Computed values

Crystal; Symmetry; System; Theory; Remark; Result
SrLaIr4Ge4; P4/mmm, No. 123; -; r2SCAN-L; -; density of states within about 0.4 eV of the Fermi level 0.379 states/eV per atom
δ-Pd2Al3; P-3m1; Zr substituting for Al (6-fold site), 11.1% Zr; optB88-vdW; -; density of states within about 0.4 eV of the Fermi level 0.336 states/eV per atom
HfNbCoSi2; C2/m, No. 12; germanium substituting for silicon (next to 3 Co, 4 Hf, 1 Nb and 1 Si), 1 out of 12; DFT (LDA); -; density of states within about 0.4 eV of the Fermi level 0.601 states/eV per atom
Au4In3Sn3Sb2; Cm, No. 8; neutral gold-site vacancy (next to 5 In and 3 Sb), calculated in a cell of 36 atoms; DFT-HSE06; -; density of states within about 0.4 eV of the Fermi level 0.350 states/eV per atom
ordered TaW0.5Mo0.5P2; P-6m2, No. 187; neutral phosphorus-site vacancy (next to 3 Mo and 3 Ta), calculated in a cell of 32 atoms; DFT-r2SCAN; -; density of states within about 0.4 eV of the Fermi level 0.465 states/eV per atom
Co2FeSi; Fm-3m, No. 225; bismuth substituting for iron, 12.5% Bi doping; mTASK; -; "density of states within about 0.4 eV of the Fermi level 0.160 states/eV per atom; spin polarisation near the Fermi level 62.68 %; net spin moment of the cell 45 μB; largest spin moment on one atom 3.258 μB"
Ta3VCr7Al; P3m1; neutral Ta vacancy (next to 1 Al, 12 Cr and 3 Ta), 36-atom cell; DFT (LDA); -; density of states within about 0.4 eV of the Fermi level 0.958 states/eV per atom
ZrTi2C3; I4/mmm, No. 139; -; DFT-PBEsol; -; density of states within about 0.4 eV of the Fermi level 0.160 states/eV per atom
InBi; P4/nmm; Ge substituting for In, 1 in 16; DFT-PBEsol; -; density of states within about 0.4 eV of the Fermi level 0.362 states/eV per atom
Ti6CuTeSe; P-6, No. 174; -; SG4; -; "density of states within about 0.4 eV of the Fermi level 0.846 states/eV per atom; energy of mixing from Ti6CuTe2 and Ti6CuSe2 in the P-62m structure 4.815 meV/atom"
MgScAu2; P63/mmc; -; v2-sregTM; -; density of states within about 0.4 eV of the Fermi level 0.564 states/eV per atom
La2RhNi3Si4; P-4m2; neutral Si vacancy (site 1 of 3), 30-atom cell; r2SCAN+rVV10; -; density of states within about 0.4 eV of the Fermi level 0.587 states/eV per atom
TiVC; I-4m2, No. 119; neutral carbon-site vacancy (next to 4 Ti and 2 V), calculated in a cell of 30 atoms; DFT-PBEsol; doubtful: the average over energy may be far from the value at the Fermi level itself, and can even change the other way; density of states within about 0.4 eV of the Fermi level 0.743 states/eV per atom
Nb5MoSn2; P-4m2; V substituting for Nb (site 1 of 2), 20% V; BEEF-vdW; -; density of states within about 0.4 eV of the Fermi level 1.105 states/eV per atom
Pd2PtNi5; Cmmm, No. 65; -; DFT-PBEsol; -; "density of states within about 0.4 eV of the Fermi level 1.520 states/eV per atom; spin polarisation near the Fermi level -53.81 %; largest spin moment on one atom 0.740 μB; energy of mixing from Pt3Ni5 and Pd3Ni5 in the Cmmm structure 3.615 meV/atom"
Ta5W5Mo2; C2/m, No. 12; -; DFT-HSE06; -; density of states within about 0.4 eV of the Fermi level 0.493 states/eV per atom
TiW2NbO8; Pmm2, No. 25; palladium substituting for tungsten (site 2 of 2), 1 out of 4; DFT-PBEsol; doubtful: the average over energy may be far from the value at the Fermi level itself, and can even change the other way; density of states within about 0.4 eV of the Fermi level 0.409 states/eV per atom
Pt3Pd2Zn4; P-3m1; neutral Zn vacancy (next to 3 Pd, 4 Pt and 1 Zn), 36-atom cell; HSE03; -; density of states within about 0.4 eV of the Fermi level 0.275 states/eV per atom
Mg2Cu; Fddd, No. 70; -; mBEEF; -; density of states within about 0.4 eV of the Fermi level 0.319 states/eV per atom
CaZn2Al2; P4/nmm, No. 129; tin substituting for zinc (5-fold site), 12.5% Sn doping; DFT-HSE06; -; density of states within about 0.4 eV of the Fermi level 0.239 states/eV per atom
HgBa2CuO4; P4/mmm, No. 123; neutral lithium interstitial, calculated in a cell of 32 atoms; DFT-r2SCAN; -; density of states within about 0.4 eV of the Fermi level 0.190 states/eV per atom
TiZn; P4/mmm, No. 123; -; DFT-HSE06; -; density of states within about 0.4 eV of the Fermi level 0.677 states/eV per atom
W2As3; C2/m; -; vdW-DF2; -; density of states within about 0.4 eV of the Fermi level 0.382 states/eV per atom
Mg2Rh5AlB2; P4/mbm, No. 127; -; DFT-r2SCAN; -; density of states within about 0.4 eV of the Fermi level 0.263 states/eV per atom